Calculated properties

Compound  System  Method  Remark  Result
methylated amorphous SiO2 with 2.8 Si-CH3/nm² and 1.4 OH/nm² (model of SiOCH)  reaction O-H* + Mo(cht)(CO)3 → O-Mo(CO)3(cht·H)* (Mo(cht)(CO)3 = tricarbonyl(cycloheptatriene)molybdenum), cell footprint 1.45 nm²  optB88-vdW//r²SCAN+rVV10  not checked against measurements; a structure isn't fully relaxed; one patch of a glass that a learned potential made; the slab may have a lower form  E(adsorbed products) − E(separated reactants) -0.81 eV
reaction Si(CH3)2(N(C(CH3)(NCH3))(CH3))* → Si(CH3)(N(C(CH3)(NCH3))(CH3))* + CH3* on Ni(111)  -  rev-vdW-DF2  not checked against measurements  energy of reaction with all species adsorbed separately 0.01 eV
bare (111) face of platinum  reaction [C6H15O3Si]* + Hf(NMe2)4 → NMe2* + [C6H15O3Si]Hf(NMe2)3* (Hf(NMe2)4 = tetrakis(dimethylamido)hafnium) at a full inhibitor layer of trimethoxy(propyl)silane (bound by Si(nPr)(OMe)3 → SiC6H15O3* + ½ H2; 1.8 per nm²), cell footprint 1.67 nm²  optB88-vdW//r²SCAN+rVV10  not checked against measurements  E(adsorbed products) − E(separated reactants) -0.38 eV
Si(100)-(2×1), with one H on each dimer atom  reaction Si-H* + CoCp2 → Si-Co(C5H5)* + CpH (ligand exchange on a hydrogen-ended surface), 1.18 nm² cell  rev-vdW-DF2//r²SCAN+rVV10  not checked against measurements; its electronic state is in doubt  net reaction energy including product desorption, from separated reactants to separated products 1.49 eV; desorption energy of the gaseous product 1.37 eV
*HCHO → *CH2 + *O over Ru(0001)  -  RPBE//rev-vdW-DF2  not checked against measurements  energy of reaction with all species adsorbed separately -1.02 eV
cyclo[CH(SiI)CHCHCHCH]* ⟶ (Cp)* + SiI* on CoSi(100) with mixed Co/Si termination  -  optB88-vdW//rev-vdW-DF2  not checked against measurements  energy of reaction with all species adsorbed separately 0.07 eV
*SiH3OH → *SiH2OH + *H over W(110)  -  RPBE//rev-vdW-DF2  not checked against measurements  energy of reaction with all species adsorbed separately -0.36 eV
the reaction SiH3OCH(CH2N(CH3)2)(CH3)* → dmap* + SiH3* on Ni/Si-terminated NiSi(111)  dmap: 1-dimethylamino-2-propoxide  RPBE//rev-vdW-DF2  not checked against measurements  energy of reaction with all species adsorbed separately -1.23 eV
bare GaSb(110) surface  reaction As (adatom) + Sb (top layer) → As (top layer) + Sb (adatom) (an adatom's exchange into the top layer), cell cross-section 1.58 nm² parallel to the surface  RPBE//r²SCAN+rVV10  not checked against measurements  reaction energy, E(products) − E(reactants) -0.27 eV
*AlF3 → *AlF2 + *F over Rh(111)  -  r²SCAN+rVV10//rev-vdW-DF2  this method puts whole depositions too far uphill; the slab's lower magnetic state isn't used  energy of reaction with all species adsorbed separately 1.08 eV
dissociation of SiI3N(C(CH3)(NCH(CH3)2))(CH(CH3)2)* into iPr-amd* and SiI3* on Ni-terminated δ-Ni2Si(100) (b < a < c setting)  iPr-amd: N,N'-diisopropylacetamidinate  RPBE//rev-vdW-DF2  not checked against measurements; a lower, chelated state may have been missed  energy of reaction with all species adsorbed separately -2.07 eV
CH3NH* → CH3N* + H* on the Mo/N-terminated β-Mo2N(001) surface  -  optB88-vdW//rev-vdW-DF2  not checked against measurements  energy of reaction with all species adsorbed separately -0.18 eV
a-MoO3 with 4.1 OH/nm² (Mo native oxide model)  reaction O-H* + RuO4 → O* and (RuO4·H)*, cell footprint 1.46 nm²  HSE06-D3(BJ)//r²SCAN+rVV10  not checked against measurements; one patch of a glass that a learned potential made  E(adsorbed products) − E(separated reactants) 0.55 eV
reaction Mo(CH2CHCH2)(Cp)* → Mo(CH2CHCH2)* + (Cp)* on Mo(321)  -  RPBE//rev-vdW-DF2  this method puts whole depositions too far uphill  energy of reaction with all species adsorbed separately -0.81 eV
reaction H2* → 2 H* on Al/Ni-terminated NiAl(110) precovered with 7.5 Cl per nm²  0.94 nm² of surface per periodic cell  rev-vdW-DF2  not checked against measurements  energy of reaction with all species adsorbed separately -0.45 eV
reaction Nb(CH3)2* + H* → Nb(CH3)* + CH4* on Si-terminated NbSi2(10-12)  -  rev-vdW-DF2  this method puts whole depositions too far uphill; a bond is so stretched that an adsorbate may be little more than its pieces  energy of reaction with all species adsorbed separately -0.01 eV
a-HfO2 with a surface OH coverage of 6.7 per nm²  reaction O-H* + MoO2Cl2 → O-MoO2Cl* + HCl at a full inhibitor layer of trimethoxy(propyl)silane (bound by Si(nPr)(OMe)3 + H* → SiC5H13O2* + CH4O; 2.5 per nm²), less one molecule per cell,, cell footprint 1.19 nm²  r²SCAN+rVV10  not checked against measurements; one patch of a glass that a learned potential made  E(adsorbed products) − E(separated reactants) -1.07 eV
reaction SiCl3F* → SiCl3* + F* on Ru/Si-terminated CsCl-type RuSi(110)  -  r²SCAN+rVV10//rev-vdW-DF2  not checked against measurements  energy of reaction with all species adsorbed separately -0.55 eV
the reaction CNH2* → CNH* + H* on Al/Ir-terminated IrAl(110)  -  r²SCAN+rVV10//rev-vdW-DF2  not checked against measurements  energy of reaction with all species adsorbed separately -0.16 eV
Si44N62H26 supercell representing amorphous SiN:H with 20 at% H  reaction Si-H + HBr → Si-Br + H2 of one molecule with one Si-H bond, cleavage of one typical 1.48 Å bond between the attacked Si (bonded to 2 H, 2 N) and H (bonded to 1 Si)  rev-vdW-DF2 on r²SCAN+rVV10 geometries  the same calculation in r2SCAN+rVV10 missed its lab check on reaction energies; the glass is a bond-switching model  final-state energy relative to the free reactant molecule and pristine glass (by-product in the gas phase, negative if exoergic) -0.15 eV
the reaction Al(C2H5)2(CH3)* → Al(C2H5)(CH3)* + C2H5* on Al-terminated Al3Ta(110)  -  r²SCAN+rVV10//rev-vdW-DF2  this method puts whole depositions too far uphill  energy of reaction with all species adsorbed separately 0.30 eV
phosphosilicate glass with one P to eight Si (modelled as Si32P4O74)  reaction P=O + H2O → P(OH)-OH of one molecule with one P=O bond, at one 1.45 Å bond picked as typical, with the attacked P bonded to O at 1.45, O at 1.55, O at 1.55 and O at 1.59 Å, and the double bond's O to 1 P  rev-vdW-DF2 on r²SCAN+rVV10 geometries  the same calculation in r2SCAN+rVV10 missed its lab check on reaction energies; the glass is a bond-switching model  ΔE_rxn (vs. free molecule + empty glass, negative = favourable) 0.37 eV
reaction Ti(N(CH3)2)2(Cp)* → Ti(N(CH3)2)(Cp)* + N(CH3)2* on Si-terminated C49-TiSi2(021) (axes a < c < b)  -  rev-vdW-DF2  this method puts whole depositions too far uphill  energy of reaction with all species adsorbed separately -0.89 eV
a-TiO2 with a surface OH coverage of 4.1 per nm²  reaction O-H* + Hf(NMe2)4 → O-Hf(NMe2)3* + HNMe2 (Hf(NMe2)4 = tetrakis(dimethylamido)hafnium) at a full inhibitor layer of 3-hexyne (bound by hexyne + H* → C6H11*; 2.7 per nm²), less one molecule per cell,, cell footprint 1.46 nm²  optB88-vdW//r²SCAN+rVV10  not checked against measurements; one patch of a glass that a learned potential made  E(adsorbed products) − E(separated reactants) -2.71 eV